VCr8(100) surface (space group I4/mmm), 12.7 Å film by r2SCAN (remark: doubtful: a missing or small moment may come from starting with too little spin, or none) -> surface formation energy 4.10 J m⁻²
Ta3WB4 (space group Cm) by r2SCAN -> average nearest-neighbor distance around W (CN = 7) 2.402 Å, average nearest-neighbor distance around Ta (CN = 7) 2.410 Å
V2GaC MAX phase(11-20) surface, 5.8 Å film by LDA -> electronic DOS in a window of about ±0.2 eV centered on the Fermi energy 0.616 states/eV per atom
SrPtZn (space group P4/nmm), neutral Sr vacancy, 24-atom cell, from the pure elements by MACE-MPA-0 (machine-learned potential) -> formation enthalpy 2.39 eV